Calculated properties

We ran HSE06 on r²SCAN geometries on an O atom (bonded to 1 In, 1 Ga and 1 Zn; 3.13 Å from the defect) at an O vacancy (charge +2; the missing O was bonded to 1 In and 2 Ga; nearest metals Ga at 2.2 Å, In at 2.5 Å, Ga at 2.7 Å, Ga at 3.2 Å and In at 3.7 Å) in a-InGaZnO4 (cooling rate 3 K/ps) (remark: such values missed their lab check; a learned potential made the glass; includes a lasting rearrangement of the glass) and found that its ¹⁷O quadrupolar coupling constant C_Q is 6.38 MHz.